First-principles data

At the ωB97M-V/C-PCM//B3LYP-D4 level, Si–Si bond cleavage in SiF3-Si(SiH3)(GeH3)2 (SiGe cluster model) by H2O in aqueous solution (microsolvated by 3 additional waters, in pure water, associative channel, not the lowest located) (remark: this method missed its lab check) shows a largest free energy barrier at 25 °C measured from the reactants or any preceding minimum of 93.8 kJ/mol.